Computed values

- zincblende aluminium antimonide, nitrogen replacing antimony (N(Sb)), charge state -1, 1 unpaired electron, free-carrier scattering neglected, defect concentration 1 × 10²⁰ cm⁻³: r2SCAN + T-matrix and Boltzmann transport (remark: this method missed its lab check on dopants that give free carriers; the defect's scattering is probably a little low; leaves out scattering by the defect's spin or reorientation) κ_L (300 K, defect IFC perturbation only) 27.4 W/m·K
- cassiterite (tin(IV) oxide), carbon replacing oxygen (C(O)), 1×10²⁰ defects per cm³ in the -1 charge state, 1 unpaired spin each, without phonon-carrier scattering, isotropic average: PBEsol (partly with r2SCAN force constants) + T-matrix and Boltzmann transport (remark: the same calculation in r2SCAN missed its lab check on dopants that give free carriers; the defect's scattering is probably a little low; leaves out scattering by the defect's spin or reorientation) phonon thermal conductivity k_ph at room temperature for a Casimir length of 20 nm 10.1 W/m·K, phonon thermal conductivity k_ph at room temperature for a Casimir length of 100 nm 18.5 W/m·K, phonon thermal conductivity k_ph at room temperature for a Casimir length of 1000 nm 28.2 W/m·K
- wurtzite zinc monoxide, platinum replacing zinc (Pt(Zn)), zero charge, 2 unpaired electrons, Pt off-centred, [defect] = 1×10²⁰ /cm³, average over crystal directions: r2SCAN + T-matrix and Boltzmann transport (remark: this method missed its lab check; leaves out scattering by the defect's spin or reorientation; rough, as an atom is too loosely held to be harmonic) κ_L (300 K, defect mass perturbation only) 30.7 W/m·K, κ_L (300 K, defect IFC perturbation only) 26.4 W/m·K
- beta-gallia, iron interstitial (Fe(i)), defect conc. 1E20/cm3, q = +3, 5 unpaired e⁻, directional avg., excl. free-carrier scattering: PBEsol (partly with r2SCAN force constants) + T-matrix and Boltzmann transport (remark: the same calculation in r2SCAN missed its lab check on dopants that give free carriers; the defect's scattering is probably a little low; leaves out scattering by the defect's spin or reorientation; rough, as a distortion around the defect is nearly unstable) phonon thermal conductivity k_ph at room temperature for a Casimir length of 20 nm 4.21 W/m·K, phonon thermal conductivity k_ph at room temperature for a Casimir length of 100 nm 6.00 W/m·K, phonon thermal conductivity k_ph at room temperature for a Casimir length of 1000 nm 8.68 W/m·K
- wurtzite aluminium nitride in P6_3mc, #186, tungsten replacing aluminum (W(Al)), spin-1/2 defect with q = +2, phonon-electron scattering omitted, mean over crystal directions: PBEsol (partly with r2SCAN force constants) + T-matrix and Boltzmann transport (remark: the same calculation in r2SCAN missed its lab check on dopants that give free carriers; the defect's scattering is probably a little low; leaves out scattering by the defect's spin or reorientation; rough, as it's largely extrapolated to long waves; from a small supercell, whose images affect the defect strongly; the force constants are rough; sensitive to a small gap between the defect's levels) lattice thermal conductivity at room temperature for a defect concentration of 1 × 10²¹ cm⁻³ 20.6 W/m·K
- zincblende zinc monoselenide in F-43m, #216, indium replacing zinc (In(Zn)), charge state +1, free-carrier scattering neglected, defect concentration 1 × 10²⁰ cm⁻³: r2SCAN + T-matrix and Boltzmann transport (remark: this method missed its lab check on dopants that give free carriers; the defect's scattering is probably a little low) phonon thermal conductivity k_ph at room temperature for a Casimir length of 20 nm 3.82 W/m·K, phonon thermal conductivity k_ph at room temperature for a Casimir length of 100 nm 7.43 W/m·K, phonon thermal conductivity k_ph at room temperature for a Casimir length of 1000 nm 12.3 W/m·K
- 4H-carborundum, tantalum interstitial (Ta(i)), 4H phase, 1 × 10^20 cm^-3 of defects with charge +3, ignoring phonon scattering by free carriers: HSE06 (partly with r2SCAN force constants) + T-matrix and Boltzmann transport (remark: the same calculation in r2SCAN missed its lab check on dopants that give free carriers; the defect's scattering is probably a little low; from a small supercell, whose images affect the defect strongly) lattice thermal conductivity perpendicular to the c axis at room temperature 105 W/m·K, κ_ph(300 K) along c 93.0 W/m·K
- ZnInGaO4 in R3m, Re on In's site, ordered model, charge +1, 3 unpaired electrons, no free-carrier scattering, 1e20 defects/cm³, averaged over directions: r2SCAN + T-matrix and Boltzmann transport (remark: this method missed its lab check on dopants that give free carriers; the defect's scattering is probably a little low; leaves out scattering by the defect's spin or reorientation; the real, disordered material conducts heat much less well) phonon thermal conductivity k_ph at room temperature for a Casimir length of 20 nm 5.46 W/m·K, phonon thermal conductivity k_ph at room temperature for a Casimir length of 100 nm 9.61 W/m·K, phonon thermal conductivity k_ph at room temperature for a Casimir length of 1000 nm 16.0 W/m·K